{"compound": "gas-phase dissociation nacnac → CH3NC(CH3)CHC(CH3)N + CH3", "system": "parent molecule: the neutral radical of the N,N'-dimethyl-2,4-pentanediiminato ligand", "method": "B2GP-PLYP-D3(BJ)//ωB97X-D3(BJ)", "remark": "not checked against measurements; spin-contaminated", "0 K bond dissociation energy [eV]": 2.94}
{"compound": "the gas-phase dissociation ScCl2(NHMe) → ScCl2 + NHMe", "method": "r²SCAN-D4//ωB97X-D3(BJ)", "remark": "not checked against measurements", "0 K bond dissociation energy [eV]": 4.04}
{"compound": "gas-phase dissociation Si2H5(NiPr2) → SiH3SiHN(CH(CH3)2)2 + H", "system": "parent molecule: (diisopropylamino)disilane", "method": "CCSD(T)//ωB97X-D3(BJ)", "remark": "not checked against measurements", "0 K bond dissociation energy [eV]": 3.62}
{"compound": "reaction InI3(g) → InI2(g) + I(g)", "method": "B2GP-PLYP-D3(BJ)//ωB97X-D3(BJ)", "remark": "not checked against measurements", "0 K bond dissociation energy [eV]": 2.56}
{"compound": "the gas-phase dissociation InH2(OMe) → InH2 + OCH3", "method": "B2GP-PLYP-D3(BJ)//ωB97X-D3(BJ)", "remark": "not checked against measurements", "0 K bond dissociation energy [eV]": 3.38}
{"compound": "gas-phase dissociation Zn(vinyl)2 → Zn(vinyl) + C2H3", "method": "B2GP-PLYP-D3(BJ)//ωB97X-D3(BJ)", "remark": "not checked against measurements", "0 K bond dissociation energy [eV]": 3.51}
{"compound": "vapor-phase Ru(C2H4)(CO)2 splitting into neutral Ru(C2H4)(CO) and CO fragments", "method": "B2GP-PLYP-D3(BJ)//ωB97X-D3(BJ)", "remark": "not checked against measurements; a ground state's spin is unsure", "0 K bond dissociation energy [eV]": 2.02}
{"compound": "gas-phase dissociation PH2(NHtBu) → PH2 + NHtBu", "method": "ωB97M-V//ωB97X-D3(BJ)", "remark": "not checked against measurements", "0 K bond dissociation energy [eV]": 3.10}